{"formula": "1T-PtSe2", "sg": "P-3m1, trigonal", "case": "free-standing 2D crystal, 3L", "xc": "r2SCAN", "E_vac − E_VBM [eV]": 5.13}